First-principles data

GGA-PBE gives Al2In3BN6 (No. 157) (remark: doubtful: the cell and its end members may not have kept one structure) a ΔE_mix vs. P3m1 InAlN2 and P3m1 InBN2 of -3.680 meV/atom.